compound	system	method	remark	d_O–O [Å]	highest harmonic vibrational frequency of the defect atoms (host fixed) [cm^-1]	mean atoms-in-molecules (AIM) charge of that oxygen [e]
O at an interstitial site in low-density amorphous InGaZnO4, ρ = 5.24 g cm⁻³	charge 0, as a peroxide ion, with O bonded to Ga at 1.87 Å, Zn at 2.11 Å, and O bonded to Ga at 1.91 Å, In at 2.54 Å	DFT (r2SCAN)	a learned potential made the glass	1.475	904	-0.70